DFT results

formula & space group & case & functional & remark & result \\
\hline
SrAl$_{2}$Zn$_{2}$Ga$_{2}$ & R-3m, No. 166 & - & r2SCAN+SOC & doubtful: it includes the strain energy of another functional's geometry & formation energy -0.21 eV per atom \\
RbSnSb & R3m, No. 160 & same cell size and shape as RbSnAs & PBEsol+D3(BJ) & - & theoretical band gap 0.23 eV \\
Ba2HfS2Se2 & I4/mmm & +2.4% biaxial strain in the (001) plane & HSE06 & - & lattice constant a 5.079 Å; lattice constant c 16.20 Å; density 5.366 g/cm³; mean distance to the nearest neighbour 2.767 Å; shortest distance from S to its first shell of neighbours 2.539 Å; longest distance from S to its first shell of neighbours 2.539 Å \\
Mo5Cu & P4/mmm & - & HSE12s & - & density of states within about 0.2 eV of the Fermi level 0.608 states/eV per atom \\
Ti6In2P & P-62m & - & GGA-PBEsol & - & density of states within about 0.2 eV of the Fermi level 0.832 states/eV per atom; shear modulus (Hill average) 54.76 GPa; Young's modulus (Hill average) 142.4 GPa; elastic constant C11 189.8 GPa; elastic constant C12 75.77 GPa; elastic constant C13 97.83 GPa \\
Sc$_{2}$S$_{2}$Te & Immm, No. 71 & biaxial ε$_{∥}$ = +3%, (100) plane & HSE06 & - & theoretical smallest direct gap 2.149 eV \\
CuGa$_{2}$AsS$_{2}$ & I-4m2, No. 119 & - & PET-MAD-S 1.6+D3(BJ) (machine-learned potential) & - & shear modulus (Hill average) 35.81 GPa; Young's modulus (Hill average) 92.60 GPa; elastic constant C11 134.5 GPa; elastic constant C12 31.42 GPa; elastic constant C13 59.33 GPa; elastic constant C33 102.3 GPa \\
Rb$_{2}$TlI$_{3}$ & Immm, No. 71 & biaxial ε$_{∥}$ = +0.75%, (001) plane & GGA-PBEsol & - & lowest optical phonon at the zone centre (negative if imaginary) 18.57 cm⁻¹ \\
KNa$_{4}$CuO$_{2}$Se & P4/mmm, No. 123 & -1.5% [001] uniaxial strain & N12 & without LO-TO splitting & highest zone-center phonon frequency 670 cm⁻¹ \\
Mo$_{2}$Ru$_{2}$CoIrSi$_{6}$ & Fmm2, No. 42 & - & optB88-vdW & - & density of states within about 0.4 eV of the Fermi level 0.448 states/eV per atom \\
SrN$_{3}$F & P2$_{1}$/m, No. 11 & - & BEEF-vdW & - & formation energy -1.34 eV per atom \\
Ca$_{3}$BeN$_{2}$O & P4/mmm, No. 123 & - & HSE06 & - & theoretical smallest direct gap 2.365 eV; hole mass (harmonic mean over directions) 0.724 m_e \\
BaFeAsO$_{6}$ & P312, No. 149 & - & MACE-MPA-0 (machine-learned potential) & not the ground state & elastic constant C44 32.26 GPa; Poisson's ratio (Hill average) 0.300; longitudinal speed of sound in a polycrystal 5.106 km/s; transverse speed of sound in a polycrystal 2.727 km/s; elastic Debye temperature 371.8 K \\
Cu3NbS3Se & R3m & - & GGA-PBEsol & - & long-wavelength refractive index (mean over directions) 2.666 \\
Ba$_{2}$NF & R-3m, No. 166 & - & r2SCAN+D4 & without LO-TO splitting & highest zone-center phonon frequency 393 cm⁻¹ \\
PbZnSSe & P3m1, No. 156 & - & r²SCAN & - & formation energy -0.73 eV per atom \\